Simulation summary

crystal & symmetry & case & method & remark & result \\
\hline
the gas-phase reaction Al(C2H5)2I → Al(C2H5)2 + I & - & - & r2SCAN-D4//PBE0-D3(BJ) & not checked against measurements & reaction enthalpy at 298 K 354.8 kJ/mol \\
conversion of Si(CH3)3(OSi(OH)3) and H2O into Si(OH)(CH3)3 and Si(OH)4 in water & - & in pure water, 1 M undissociated molecules, continuum solvation only & r2SCAN-D4/SMD//B3LYP-D4 & checked against only a few measurements & Gibbs energy of reaction at 25 °C 4.5 kJ/mol \\
α-Al2O3 & R-3c & P on O's site, net spin 0 μB at charge +3 and 1 μB at charge +2, in a metastable form at charge +3 & DD-r2SCAN & it has rearranged away from the named sites; one charge is never the lowest (negative U); such values missed their lab check & relaxation energy (charge +3, from the geometry of charge +2) 2.72 eV; Huang Rhys factor (charge +3, from the geometry of charge +2) 41; effective phonon energy (charge +3, along the +3/+2 configuration coordinate) 62 meV; relaxation energy (charge +2, from the geometry of charge +3) 2.76 eV; Huang Rhys factor (charge +2, from the geometry of charge +3) 62; effective phonon energy (charge +2, along the +3/+2 configuration coordinate) 40 meV \\
the gas-phase ion-pair formation e⁻ + WCl2Br2 → WCl2Br⁺ + Br⁻ + e⁻ & - & - & r2SCAN-D4//ωB97X-D3(BJ) & not checked against measurements; a ground state's spin is unsure & thermochemical threshold energy at 0 K 8.09 eV \\
titanium disilicide & Fddd & randomly distributed N interstitials, 6.2 for every 100 atomic sites of the perfect crystal & DFT (PBEsol) & - & shortest distance from N to the nearest N 2.63 Å; shortest distance from N to the nearest Ti 1.90 Å; shortest distance from N to the nearest Si 1.70 Å; shortest distance from Ti to the nearest Ti 2.97 Å; shortest distance from Ti to the nearest Si 2.42 Å; shortest distance from Si to the nearest Si 2.35 Å \\
van der Waals stack of 3 MoSe2 monolayers in an AbA–BaB–AbA arrangement & - & registry given bottom first, anions in caps & rev-vdW-DF2 & not checked against measurements & mean electrostatic potential at layer 2's atoms minus layer 1's (from the bottom) 9.6 mV; mean electrostatic potential at layer 3's atoms minus layer 2's (from the bottom) -9.6 mV \\
clean Mo(110) & - & reacted CF2 (split into CF (on Mo) and F (on Mo)), adsorption density 0.89 nm⁻² & r2SCAN on r2SCAN+rVV10 geometries & other products may be lower & work function with the adsorbate 4.85 eV \\
hydroxylated anatase TiO2(001) with 4.7 terminal OH/nm² after adsorption of 6.2 HCl/nm² & - & 1.28 nm² supercell & r2SCAN+rVV10 & from a provisional projection & mean ICOHP of the intact back bonds to O before the modification (surface Ti bonded to 1 Cl of the added atoms) -4.70 eV; mean ICOHP of the intact back bonds to O after the modification (surface Ti bonded to 1 Cl of the added atoms) -4.57 eV \\